Q: What does LAK give for NiRu$_2$GeSi$_2$ in P4/mmm?
A: The DOS within ~0.2 eV of E$_F$ is 0.298 states/eV per atom.

Task: estimate the PET-MAD-S 1.6 (machine-learned potential) result for IrSb$_2$ in Fm-3m (remark: without LO-TO splitting).
Answer: highest phonon wavenumber at q = 0 (without LO–TO splitting) 156 cm-1

Q: What does r2SCAN give for Al$_5$RhCo in R3m?
A: The mean atomic volume is 14.3 Å^3/atom.

Task: estimate the MS-B86bl result for Co5Ru4 in I4/mmm.
Answer: total magnetic moment per atom 1.17 Bohr magnetons per atom

Task: estimate the N12 result for Zn$_5$Hg$_2$S$_7$ in I-4m2 (-3% biaxial strain parallel to (001)).
Answer: calculated band gap E$_g$ 0.99 eV

Task: estimate the r2SCAN result for CoSr$_3$C$_3$P$_2$N in Pm.
Answer: E$_{form}$ -0.46 eV per atom

Q: What does MACE-MPA-0 (machine-learned potential) give for ThCu2As2 in P-3m1?
A: The lowest zone-center optical phonon frequency (negative if imaginary) is 66.92 cm-1.

Q: What does EAM (force field) give for Al$_3$Cu$_2$Au in P4/mmm?
A: The lowest zone-center optical phonon frequency (negative if imaginary) is 74.01 cm-1.

Q: What does r2SCAN give for MnMg$_2$IBr$_5$ in Cm (opposite spins on successive (010) layers)?
A: The total magnetic moment per atom is 0.00 Bohr magnetons per atom.

Task: estimate the v2-sregTM result for Co$_4$Sc$_3$LaGe$_2$Si$_2$ in I4mm (-3% biaxial strain parallel to (001)) (remark: doubtful: the gap is so narrow that the bands may be crossed or inverted).
Answer: calculated smallest valence-to-conduction band gap at the same k-point 0.150 eV

Q: What does PBEsol give for Tl$_2$CaSe$_2$O$_8$ in R-3m?
A: The single-crystal elastic constant C44 is 7.87 GPa.

Task: estimate the PBEsol result for Zr$_2$HfN in Immm.
Answer: lowest zone-center optical phonon frequency (negative if imaginary) 129.6 cm-1